Simulation summary

Q: What does PW91 give for MgCd2ZnS4 (P3m1, no. 156)?
A: The hole conductivity effective mass (directional harmonic mean) is 0.512 m_e.

Q: What does r²SCAN give for a neutral vacant Ti site (Va_Ti) in HfTiVN3 (P3m1, no. 156) (pure-element reservoirs, 24-atom supercell)?
A: The E_f is 2.6 eV.

Task: estimate the PBEsol+D3(BJ) result for Sn replacing Ga (Sn_Ga) in chalcopyrite copper gallium selenide (1 in every 8 substituted) (remark: doubtful: it includes the strain energy of another functional's geometry).
Answer: substitution energy 1.3 eV

Q: What does GGA-PBE give for the (010) surface of Al2B2N3P (Cm) (6.7 Å film)?
A: The computed direct gap E_g,dir is 1.640 eV.

Q: What does GGA-PBEsol give for NbMoWS6 (P1)?
A: The density of states within about 0.2 eV of the Fermi energy is 0.352 states/eV per atom.

Task: estimate the GGA-PBEsol result for the (10-10) surface of wurtzite GaP (P63mc) (13.3 Å film).
Answer: surface formation energy 0.8 J m⁻²
In experiments on GaP (F-43m), the surface energy is 2 J/m² (single crystal, (111) face, indentation bend fracture).

Task: estimate the HSE06@PBE result for the (010) surface of InGaPAs (Cm) (6.2 Å film).
Answer: electron affinity (EA) 4.4 eV

Task: estimate the SCAN result for a two-dimensional crystal of In2GaSe2S (remark: doubtful).
Answer: electron affinity (EA) 4.4 eV

Task: estimate the GGA-PBEsol result for a neutral vacant O site (Va_O) (site 5 of 5) in YScSi2O7 (C2/m, no. 12) (pure-element reservoirs, 44-atom supercell).
Answer: E_f 5.8 eV

Q: What does GGA-PBEsol give for the TiGeO4(0 0 1) surface (P-421m, no. 113) (11.8 Å thick film)?
A: The electron affinity (EA) is 4.4 eV.

Task: estimate the GGA-PBEsol result for a two-dimensional crystal of SnZrS4.
Answer: electron affinity (EA) 6.3 eV

Task: estimate the r²SCAN result for MoW2VS8 (Pmm2, no. 25).
Answer: density of states within about 0.4 eV of the Fermi energy 0.217 states/eV per atom

Task: estimate the LDA result for Ga replacing Si (Ga_Si) (site 2 of 3) in SiC (silicon carbide) (Imm2, no. 44) (1 in every 15 substituted) (remark: doubtful: it includes the strain energy of another functional's geometry).
Answer: substitution energy 1.0 eV

Task: estimate the LDA result for the Sc2S2Se(1 0 0) surface (I-4m2, no. 119) (3.8 Å thick film).
Answer: ionization potential (IP) 6.1 eV

Q: What does GGA-PBEsol give for the zinc-blende boron phosphide(1 1 0) surface (8.0 Å thick film)?
A: The ionization potential (IP) is 5.7 eV.

Task: estimate the LDA result for the (010) surface of Cd3SeTe2 (Imm2) (20.2 Å film).
Answer: ionization potential (IP) 5.5 eV